Simulation summary

At the DFT (r2SCAN) level, the (112) surface of ThIr2Si2 (P4/nmm) shows a surface energy γ of 1.72 J/m2.
At the DFT (PBEsol) level, ZrAu3 (Pmmn) shows a shear modulus G of 54 GPa and an E-modulus of 148 GPa.